LaRh3Ga2 (P6/mmm), neutral La vacancy, 36-atom cell
functional: DFT-HSE06
average DOS within approximately ±0.4 eV of the Fermi level: 0.373 states/eV per atom